Computed values

* Pt3Cu(10-10) surface (space group R-3m, No. 166), 6.3 Å film: HSE06 DOS within ~0.2 eV of E_F 0.726 states/eV per atom
* Mg4GaPb (space group P4/mmm, No. 123): LDA computed E_gap 0.00 eV